We ran B3LYP-D4/C-PCM on TS2 of the aqueous Zr(OH)F<sub>2</sub>-OZr(OH)<sub>3</sub> + F⁻ reaction (Zr–O cleavage, cluster model of ZrO<sub>2</sub>) (3 further explicit waters, etchant at 1 mol/L, a path on which the metal first binds the new group; at this point: H transfer) and found that its Zr-O distance (bond to the leaving group) is 2.046 Å and its magnitude of the imaginary frequency is 1232 cm-1.